First-principles data

r2SCAN+rVV10 predicts that the reaction Hf(NO3)4 → Hf(NO3)3* + NO3* at a full inhibitor layer of (dimethylamino)trimethylsilane (bound by SiMe3(NMe2) + H* → SiC3H9* + C2H7N; 2.5 per nm²), less one molecule per cell, on a-HfO2 with an OH site density of 6.7 sites/nm² (1.19 nm² surface unit cell) (remark: not checked against measurements; one patch of a glass that a learned potential made) has an ETS relative to the separated reactants of -1.89 eV, an activation barrier relative to the adsorbed state of 0.39 eV, a shift of the transition-state energy by the inhibitor, inhibited less uninhibited surface, each at its best site of 0.39 eV and an E(adsorbed products) − E(separated reactants) of -2.27 eV. RPBE//r2SCAN+rVV10 predicts that the reaction Mn(iPr-amd)2 → Mn(iPr-amd)* + iPr-amd* (Mn(iPr-amd)2 = bis(N,N'-diisopropylacetamidinato)manganese) on pristine TiN(100) (1.78 nm² surface unit cell) (remark: not checked against measurements) has an E(adsorbed products) − E(separated reactants) of 0.65 eV. transition-state theory on ωB97M-V//r2SCAN+rVV10 gives the reaction O-H* + CCTBA → O-Co2(CO)6(C6H10·H)* (CCTBA = dicobalt hexacarbonyl tert-butylacetylene) at a full inhibitor layer of (dimethylamino)trimethylsilane (bound by SiMe3(NMe2) + H* → SiC3H9* + C2H7N; 2.8 per nm²), less one molecule per cell, on a-SiO2 with an OH site density of 4.1 sites/nm² (1.45 nm² surface unit cell, gas-phase pressure of 10 Pa) (remark: not checked against measurements; its electronic state is in doubt; no saddle was found; one patch of a glass that a learned potential made; the product can fall back, so it assumes a further step that takes 1 s; the products lie above the transition state; the slab has a lower form; with estimated vibrations) a log10 of the site-normalised net rate (s⁻¹) at 150 °C, parallel reactions not considered of -25.2, a log10 of the site-normalised net rate (s⁻¹) at 250 °C, parallel reactions not considered of -23.6 and a log10 of the site-normalised net rate (s⁻¹) at 350 °C, parallel reactions not considered of -22.4.